Computed values

Compound & Symmetry & System & Theory & WF [eV] \\
\hline
monoclinic As2 Pt1 Sr2 & C2/m & (20$\bar{1}$) surface & r2SCAN meta-GGA & 3.13 \\
Mg6GaGe2 & Immm & (015) surface & r2SCAN+rVV10 & 3.80 \\
LiCu6 & R-3 & (11-20) surface & r2SCAN meta-GGA & 3.60 \\
rhombohedral Au5 Sb1 Sn4 & R$\bar{3}$m & (0001) surface & r2SCAN meta-GGA & 4.62 \\
orthorhombic Ca1 In3 Ni1 & Pnma & (212) surface, spin-paired calculation & r2SCAN meta-GGA & 3.79 \\
trigonal Hf3 Mo1 Zn2 & P$\bar{3}$m1 & (10$\bar{1}$4) surface & r2SCAN meta-GGA & 3.81 \\
orthorhombic Bi1 Ti3 & Cmcm & (110) surface & r2SCAN meta-GGA & 4.00 \\
LiHf3Si3 & C2/m & (001) surface & r2SCAN meta-GGA & 3.48 \\
monoclinic Hf3 Mg1 N4 & C2/m & (201) surface & r2SCAN meta-GGA & 3.03 \\
tetragonal Sn1 Te1 Zr1 & P4/nmm & (001) surface & r2SCAN meta-GGA & 4.71 \\
3R-CaGe2 & R-3m & (10-14) surface & r2SCAN+rVV10 & 3.40 \\
Heusler Ni2MnSb & Fm-3m & (110) surface & r2SCAN meta-GGA & 4.39 \\
tetragonal Ge3 Nb1 Ti4 & I4/mcm & (101) surface & r2SCAN meta-GGA & 3.83 \\
La3HgO2 & Immm & (011) surface & r2SCAN meta-GGA & 2.80 \\
rhombohedral Nb1 W4 & R$\bar{3}$m & (01$\bar{1}$5) surface & r2SCAN meta-GGA & 4.71 \\
hexagonal B4 Sc1 Y1 & P6/mmm & (11$\bar{2}$3) surface & r2SCAN meta-GGA & 3.22 \\
orthorhombic Ge3 Si1 Ti2 & C222$_1$ & (130) surface & r2SCAN meta-GGA & 4.21 \\
Fe5Ge2B & I4/mcm & (110) surface & r2SCAN meta-GGA & 4.48 \\
Ca9Bi3N2 & P-3m1 & (10-10) surface & r2SCAN meta-GGA & 2.91 \\
Ti2Mo2C3 & C2/m & (31-1) surface & r2SCAN meta-GGA & 4.00 \\
cubic N1 Sc2 & Fd$\bar{3}$m & (100) surface & r2SCAN meta-GGA & 2.87 \\
triclinic Ge2 Pd13 & P$\bar{1}$ & (023) surface & r2SCAN+rVV10 & 5.10 \\
cubic Ge1 Ra2 & Fm$\bar{3}$m & (331) surface & r2SCAN meta-GGA & 2.20 \\
orthorhombic H1 Sc1 Si1 & Cmcm & (021) surface & r2SCAN meta-GGA & 4.56 \\